When Ag6O8Sr (space group Pm-3, #200) is calculated with r²SCAN, the total magnetic moment per atom is 0.00 Bohr magnetons per atom.
When BaTe6U2 (space group Immm, #71) is calculated with PBE, the average volume per atom is 34.5 Å^3/atom.